We ran transition-state theory on ωB97M-V//r2SCAN+rVV10 on the reaction O-H* + PH2(tBu) → O-PH(tBu)* + H2 (PH2(tBu) = (tert-butyl)phosphine) on amorphous HfO2 with 6.7 OH per nm² (1.19 nm² cell, gas at 10 Pa) (remark: r2SCAN+rVV10 missed its lab check on sticking probabilities; one patch of a glass that a learned potential made; other bonds change too; with estimated vibrations) and found that its log₁₀ of the net reaction rate per surface site (s⁻¹) at 150 °C, side reactions ignored is -17.6, its log₁₀ of the net reaction rate per surface site (s⁻¹) at 250 °C, side reactions ignored is -14.4, its log₁₀ of the net reaction rate per surface site (s⁻¹) at 350 °C, side reactions ignored is -12.3 and its log₁₀ of the net reaction rate per surface site (s⁻¹) at 450 °C, side reactions ignored is -10.7.